GGA-PBEsol run on O9 Sc2 Sr3 Zr1 (P-3m1, no. 164) finished: atomic volume = 13.8 Å^3/atom
PBEsol+U run on AuCu3-type YSn3 (Pm-3m, no. 221) finished: atomic volume = 25.0 Å^3/atom
r²SCAN run on As1 Hg1 In1 Se1 (R3m, no. 160) finished: atomic volume = 29.1 Å^3/atom
GGA-PBEsol run on Ni1 O4 P1 (I4_1md, no. 109) finished: atomic volume = 8.4 Å^3/atom